Calculated properties

[HSE06 on r²SCAN geometries] a-InGaZnO₄ at a low density of 4.75 g/cm³, O atom (bonded to 2 In and 2 Zn; 3.12 Å from the defect) at interstitial H (charge -1; as a hydroxyl; nearest metals In at 2.5 Å, Zn at 2.6 Å, In at 2.8 Å, Zn at 2.8 Å and Zn at 2.8 Å) (remark: such values missed their lab check; a learned potential made the glass; metals trap two of the electrons, and in HSE06 such forms are almost never as stable as charge +1; includes a lasting rearrangement of the glass): NQCC C_Q for ¹⁷O = 2.65 MHz